Computed values

Task: estimate the PBEsol result for the (010) surface plane of MnZrGe in Pnma (7.4 Å thick layer).
Answer: average nearest-neighbor distance ⟨dNN⟩ 2.529 angstrom, film thickness (nucleus to nucleus) 5.820 angstrom and smallest interatomic separation 2.426 angstrom

Task: estimate the MACE-MPA-0 (machine-learned potential) result for the (10-10) surface plane of Ga2Fe3Nb in P-3m1 (10.7 Å thick layer).
Answer: surface energy σ 2.02 J/m²

Q: What does r²SCAN+rVV10 give for Ti2SiSb3 in P-4m2?
A: The average DOS within approximately ±0.4 eV of the Fermi level is 0.375 states/eV per atom.

Q: What does PBEsol give for HfGeN2O in Cm?
A: The lattice constant a is 11.38 angstrom, the unit-cell edge length b is 3.215 angstrom and the lattice parameter c is 5.395 angstrom.

Q: What does PET-OMat-S (machine-learned potential) give for a Ge_Se center (site 2 of 3) in ZrSe3 in P2_1/m (sublattice concentration 1/24) (remark: doubtful: it includes the strain energy of another functional's geometry)?
A: The energy of substitution is 1.12 eV.

Q: What does vdW-DF-cx give for the (11-20) surface of Rb2NaRhBr6 in P-3m1 (11.0 Å film)?
A: The electron affinity is 4.08 eV.

Q: What does HSE06 give for CuRu3Ta2Ti2 in R3m?
A: The average DOS within approximately ±0.4 eV of the Fermi level is 0.358 states/eV per atom.

Task: estimate the PBEsol result for the (001) surface plane of CoYGe2 in Cmcm (6.1 Å thick layer).
Answer: average DOS within approximately ±0.2 eV of the Fermi level 0.673 states/eV per atom

Task: estimate the optB88-vdW result for a neutral Ba vacancy in BaCu2Sb2 in P4/nmm (30-atom cell).
Answer: average DOS within approximately ±0.4 eV of the Fermi level 0.381 states/eV per atom

Task: estimate the HSE06 result for Ca3Zn2Cd2 in Immm.
Answer: calculated energy gap 0.00 eV

Task: estimate the LDA result for FeHf4Si in P4/mcc (remark: doubtful: it includes the strain energy of another functional's geometry).
Answer: formation energy per atom -0.45 eV/atom

Task: estimate the optB86b-vdW result for SiGeC3 in Cm (remark: doubtful: it includes the strain energy of another functional's geometry).
Answer: formation energy per atom 0.40 eV/atom

Q: What does HSE06 give for the (100) surface of CsKPdH4 in I-4m2 (6.1 Å film)?
A: The calculated minimum direct band gap is 4.128 eV.

Task: estimate the r²SCAN+rVV10 result for the (101) surface plane of Hf2La2O5Se2 in I4/mmm (8.0 Å thick layer).
Answer: IP 4.24 eV

Q: What does PBEsol give for Pt2Rh7 in P-31m?
A: The average DOS within approximately ±0.2 eV of the Fermi level is 1.485 states/eV per atom.

Q: What does r2SCAN give for a neutral V_Si center (site 1 of 4) in ordered Sr1.25Ca0.75Si in Pm (24-site supercell)?
A: The calculated widest band gap in the vicinity of the Fermi level is 0.557 eV and the calculated energy gap between occupied and unoccupied states is 0.036 eV.